Computed values

Within LDA, a film, in (10-10) orientation, of AuCuSb<sub>2</sub> (film thickness ~11 Å) is found to have a work function of 4.60 eV. A (010)-oriented surface of TaIrSi<sub>2</sub> (space group Pmn2<sub>1</sub>) (11.2 Å thick film) was studied in revPBE, where its work function equals 4.03 eV.